Calculations on zinc- and germanium-codoped wurtzite GaN, with 25% and 25% of cation sites occupied, respectively (cell and ions relaxed to zero stress, single Ga₂₄Zn₁₂Ge₁₂N₄₈ SQS cell) with PBEsol (remark: not checked against measurements) yield a longitudinal sound speed along c at open circuit of 7.72 km/s.

With PBEsol, we obtain for calcium- and germanium-codoped wurtzite GaN, with 12.5% and 12.5% of cation sites occupied, respectively (cell and ions relaxed to zero stress, single Ga₃₆Ca₆Ge₆N₄₈ SQS cell) (remark: not checked against measurements) a longitudinal sound speed along c at open circuit of 7.32 km/s.

With HSE06, we obtain for wurtzite ZnS with 50% Mg on the cation sublattice (cell and ions relaxed to zero stress, single Zn₂₄Mg₂₄S₄₈ SQS cell) (remark: not checked against measurements) a longitudinal sound speed along c at open circuit of 6.15 km/s.

With LDA, we obtain for wurtzite ZnO with 25% Ca on the cation sublattice ((0001) film, in-plane biaxial strain +2%, a single quasi-random Zn₃₆Ca₁₂O₄₈ configuration) (remark: not checked against measurements) a longitudinal sound speed along c at open circuit of 5.87 km/s.

With HSE06, we obtain for beryllium- and titanium-codoped wurtzite AlN, with 4.17% and 4.17% of cation sites occupied, respectively (cell and ions relaxed to zero stress, single Al₄₄Be₂Ti₂N₄₈ SQS cell) a longitudinal sound speed along c at open circuit of 10.83 km/s.

With LDA, we obtain for wurtzite AlN with 8.33% Fe on the cation sublattice (cell and ions relaxed to zero stress, single Al₄₄Fe₄N₄₈ SQS cell) (remark: the gap is narrow, which makes responses unsure) a longitudinal sound speed along c at open circuit of 10.48 km/s.

With r2SCAN, we obtain for wurtzite Zn₀.₆₇Mg₀.₃₃O with 16.7% Sr on the cation sublattice (cell and ions relaxed to zero stress, single Zn₂₄Mg₁₆Sr₈O₄₈ SQS cell) (remark: not checked against measurements) a longitudinal sound speed along c at open circuit of 6.33 km/s.

With LDA, we obtain for lithium- and zirconium-codoped wurtzite GaN, with 8.33% and 16.7% of cation sites occupied, respectively (cell and ions relaxed to zero stress, single Ga₃₆Zr₈Li₄N₄₈ SQS cell) (remark: not checked against measurements) a longitudinal sound speed along c at open circuit of 6.84 km/s.